Simulation summary

Sr₂CdO₃ (#139), pressurized to 16 GPa | r2SCAN (remark: without LO-TO splitting) | highest-frequency Γ mode without LO–TO splitting: 546 cm⁻¹
SrCuSn₂Si (#107) | PET-OMat-S (machine-learned potential) (remark: without LO-TO splitting) | highest-frequency Γ mode without LO–TO splitting: 310 cm⁻¹
GeSi₅ (#12), with the lattice vectors of SnSi₅ | r2SCAN (remark: without LO-TO splitting) | highest-frequency Γ mode without LO–TO splitting: 464 cm⁻¹
Be₃HgS₃Se (#156) | PBEsol (remark: without LO-TO splitting) | highest-frequency Γ mode without LO–TO splitting: 633 cm⁻¹
RbMg₄PAs₂ (#123) | PET-MAD-S 1.6+D3(BJ) (machine-learned potential) (remark: without LO-TO splitting) | highest-frequency Γ mode without LO–TO splitting: 329 cm⁻¹
TbRu₂B₂ (#139), uniaxial strain ∥ [110]: -1.5% | PET-OMat-S (machine-learned potential) (remark: without LO-TO splitting) | highest-frequency Γ mode without LO–TO splitting: 577 cm⁻¹
BaSrAgBi (F-43m) | AM05 (remark: without LO-TO splitting) | highest-frequency Γ mode without LO–TO splitting: 98 cm⁻¹
AuCrO₂ (#166) | SevenNet-0 (machine-learned potential) (remark: not the ground state; without LO-TO splitting) | highest-frequency Γ mode without LO–TO splitting: 609 cm⁻¹